crystal & space group & case & experiment & method & remark & result \\
\hline
hexagonal Tl$_3$ScC$_3$ & P6$_3$/mmc, hexagonal & - & - & PBE & - & formation energy 1.04 eV per atom \\
orthorhombic Ga$_4$CoEu & Cmcm, orthorhombic & - & - & PBE+U & - & volume 18.5 Å³ per atom \\
alpha-stannous oxide & - & ε$_{biax}$ = -0.75% in the (001) plane & unstrained SnO (P4/nmm): smallest direct gap 2.5 eV & PBE+D3 & doubtful: the gap is so narrow that the bands may be crossed or inverted & calculated smallest direct gap 1.988 eV \\
orthorhombic PtCoSi$_2$ & Pmc2$_1$, orthorhombic & ε$_{biax}$ = +1.5% in the (001) plane & - & optB88-vdW & - & density of states within about 0.2 eV of the Fermi level 0.201 states/eV per atom \\